First-principles data

Formula; Symmetry; Method; Calculated smallest direct gap [eV]
cubic SeO₂; Fm-3m; optB88-vdW; 0.697